The ($\mathrm{N_{O}}$ + $\mathrm{Sn_{In}}$) complex in indium gallium zinc oxide (InGaZnO$_4$) (P2/m) (ordered cations, In-site coordination 6 O (2.19 Å mean) and O-site coordination 3 In + 1 Zn (2.12 Å mean), magnetic moment 2 μB at charge +2 and 1 μB at charge +1, metastable structure in charge state +1) was studied in DD-r²SCAN (remark: one charge is never the lowest (negative U); the pair isn't bound at some charges; such values missed their lab check), where its Franck–Condon shift d$_{FC}$ in charge state +2, from the geometry of charge state +1 equals 0.94 eV, its electron–phonon coupling strength (Huang–Rhys factor) in charge state +2, from the geometry of charge state +1 equals 33, its ħω_eff, charge state q = +2, along the +2/+1 configuration coordinate equals 23 meV, its Franck–Condon shift d$_{FC}$ in charge state +1, from the geometry of charge state +2 equals 1.19 eV, its electron–phonon coupling strength (Huang–Rhys factor) in charge state +1, from the geometry of charge state +2 equals 35 and its ħω_eff, charge state q = +1, along the +2/+1 configuration coordinate equals 30 meV.